DFT results

Y2SSe2 (space group Cmcm, #63), Sb atom occupying a S lattice site, substitution level 1/6; hybrid DFT (HSE06); theoretical largest Eg near the Fermi energy 0.679 eV; theoretical energy gap between occupied and unoccupied states 0.000 eV
Cs2FeNiC6N6 (space group Fm-3m, #225), neutral vacant Cs site, 32-atom supercell; r2SCAN+rVV10; total spin moment per cell 5 Bohr magnetons; maximum local spin moment 1.736 Bohr magnetons
SrB2MnO6 (space group R-3), neutral O vacancy, 40-atom cell, from the pure elements; DFT (PBEsol); E_f 3.2 eV
Cu3AsSe4 (space group I-42m, #121), Cd atom occupying an As lattice site, substitution level 1/4; DFT (r2SCAN); lattice parameter along the a axis 5.559 Å; unit-cell edge length c 11.17 Å; mean distance between the dopant and its 4 nearest neighbours 2.599 Å; volumetric strain based on volume per atom 0.693 %
Mg3Cd4Se2Te5 (space group P1), Ga substituting for Cd (site 1 of 4), 1 in 8; PET-OMat-S+D3(BJ) (machine-learned potential); substitution energy E_sub 0.6 eV
V7W6(10-11) surface (space group R-3m, #166), 12.6 Å thin film; DFT (r2SCAN); mean density of states in a window of roughly ±0.2 eV centred on EF 0.928 states/eV per atom
In2SSe2 (space group C2/m), sheet, 2 layers; DFT (LDA); CBM effective mass 0.14 m₀
KLi2AsBr6(11-20) surface (space group R-3, #148), 13.4 Å thin film; HSE03; ionisation energy 7.2 eV